Computed values

| formula | symmetry | system | functional | remark | result |
|---|---|---|---|---|---|
| Ag2Cu4Al | R3m | - | HSE06 | - | density of states within about 0.2 eV of the Fermi energy 0.216 states/eV per atom |
| Ta5Nb | P-3m1 | +0.75% uniaxial strain along [0001] | vdW-DF3-opt1 | - | density of states within about 0.2 eV of the Fermi energy 1.326 states/eV per atom |
| HfSnMnN | Cmcm | - | rVV10 | - | density of states within about 0.2 eV of the Fermi energy 0.874 states/eV per atom |
| In2Ga2NSb3 | R-3m | - | r2SCAN+D3(BJ)-ATM | doubtful | density of states within about 0.2 eV of the Fermi energy 0.376 states/eV per atom |
| TiFeGa | I4mm | on the lattice of VFeGa | BLYP | - | density of states within about 0.2 eV of the Fermi energy 1.037 states/eV per atom; average vF 2.005 10⁵ m/s |
| ordered ZrSi0.5Ge1.5 | C2 | - | r²SCAN | - | density of states within about 0.2 eV of the Fermi energy 0.313 states/eV per atom |
| FeCo2Ga | Fm-3m | at 4.5 GPa | LDA | - | density of states within about 0.2 eV of the Fermi energy 0.514 states/eV per atom; average vF 3.748 10⁵ m/s; DOS spin polarization near EF -13.95 %; largest on-site spin moment 2.570 μB |
| LiScZrCoCu2Al3 | Pm | - | LDA | - | density of states within about 0.2 eV of the Fermi energy 0.745 states/eV per atom |